{"compound": "chd adsorbed on Ir(111) precovered with 1.9 hfac per nm²", "system": "1.61 nm² cell, chd: 1,3-cyclohexadiene, hfac: hexafluoroacetylacetonate", "method": "optB88-vdW//rev-vdW-DF2", "remark": "the same calculation in rev-vdW-DF2 missed its lab check on clean surfaces; the clean surface's cell may differ in width", "adsorption energy penalty vs. the clean surface (positive = weaker binding) [eV]": -0.11}
{"compound": "NH2NH(ads) on Ru(10-15) at a preadsorbed p-cymene coverage of 0.6 nm⁻²", "system": "1.69 nm² cell, cymene: p-cymene", "method": "RPBE//rev-vdW-DF2", "remark": "the same calculation in rev-vdW-DF2 missed its lab check on clean surfaces; the search may have missed a lower arrangement of the layer; the clean surface was searched harder than the layer; the clean surface's cell may differ in width", "adsorption energy penalty vs. the clean surface (positive = weaker binding) [eV]": 0.49}